Calculated properties

Pd3Si-terminated Fe2P-type Pd2Si(0001) / 7.4 F atoms per nm² / Pd3Si2-terminated Fe2P-type Pd2Si(0001) junction, bottom layer first, close-packed rows kept parallel, leads in twinned orientation / PBEsol (remark: the same calculation in r2SCAN missed its lab check; an idealized interface; the parted faces rebuild; a lower structure may exist) / interface-stack work of separation, weakest plane: 1.69 J m-2